First-principles data

Q: What does r2SCAN+rVV10 give for amorphous In0.45Sn0.4W0.15O1.925 (remark: a learned potential made the glass; this method failed its lab check; its conductivities tend to be low)?
A: The thermal conductivity (Allen-Feldman, 100 K) is 0.398 W/(m K), the thermal conductivity (Allen-Feldman, 150 K) is 0.520 W/(m K), the thermal conductivity (Allen-Feldman, 200 K) is 0.605 W/(m K), the thermal conductivity (Allen-Feldman, 250 K) is 0.664 W/(m K), the thermal conductivity (Allen-Feldman, 400 K) is 0.756 W/(m K) and the thermal conductivity (Allen-Feldman, 500 K) is 0.785 W/(m K).

Task: estimate the r2SCAN+rVV10 result for amorphous Ge0.48Te0.12Se0.4 (remark: a learned potential made the glass).
Answer: harmonic cV at 100 K 0.220 kJ/(kg K), harmonic cV at 150 K 0.259 kJ/(kg K), harmonic cV at 200 K 0.277 kJ/(kg K), harmonic cV at 250 K 0.286 kJ/(kg K), harmonic cV at 300 K 0.292 kJ/(kg K) and harmonic cV at 400 K 0.297 kJ/(kg K)

Task: estimate the r²SCAN result for amorphous SiAlYOxNy (Si:Al:Y = 62:31:7, O:N = 74:26) (remark: a learned potential made the glass).
Answer: formation energy per atom -2.475 eV/atom

Q: What does r2SCAN+rVV10 give for amorphous Ge0.29Se0.71 (remark: a learned potential made the glass)?
A: The harmonic cV at 500 K is 0.316 kJ/(kg K) and the harmonic cV at 600 K is 0.318 kJ/(kg K).

Q: What does r2SCAN+rVV10 give for amorphous Ag0.18Te0.82 (remark: a learned potential made the glass)?
A: The mass density (ρ) is 6.46 g/cm³.

Q: What does r²SCAN give for amorphous Si0.59Mg0.41O1.59 (remark: a learned potential made the glass)?
A: The static dielectric constant is 6.326.

Q: What does r2SCAN+rVV10 give for amorphous Si54C27H19 at 2.405 g/cm³ (remark: a learned potential made the glass)?
A: The E-modulus is 146.738 GPa, the mean bond distance is 2.064 Å, the formation energy per atom is 0.170 eV/atom and the pressure is -0.341 GPa.

Q: What does r2SCAN+rVV10 give for amorphous Sn0.31Zn0.3Si0.24Ga0.15O1.625 (remark: a learned potential made the glass; this method failed its lab check; its conductivities tend to be low)?
A: The thermal conductivity (Allen-Feldman, 100 K) is 0.403 W/(m K), the thermal conductivity (Allen-Feldman, 150 K) is 0.524 W/(m K), the thermal conductivity (Allen-Feldman, 200 K) is 0.601 W/(m K), the thermal conductivity (Allen-Feldman, 250 K) is 0.654 W/(m K), the thermal conductivity (Allen-Feldman, 400 K) is 0.738 W/(m K) and the thermal conductivity (Allen-Feldman, 500 K) is 0.764 W/(m K).